DFT results

At the r2SCAN level, Nd4Sr12O15 in Im-3m shows a shear modulus of elasticity of 60 GPa and an elastic modulus of 150 GPa.
At the PBEsol level, NbRu2Ge in Fm-3m shows a total magnetic moment per atom of 0.00 μB per atom.
At the r²SCAN+rVV10 level, Ag2Mg2CdTe4 in P-3m1 shows a mass density of 6.35 g/cm3, an energy relative to competing phases of 66 meV per atom and a crystal binding energy relative to isolated atoms of 2.90 eV atom⁻¹.
According to r²SCAN, on the structure from r²SCAN, of the electrons alone, at long wavelengths, Al5Ga2In3Sb8As2 in P1 has a n (r²SCAN) of 3.448 and a r2SCAN birefringence of 0.039.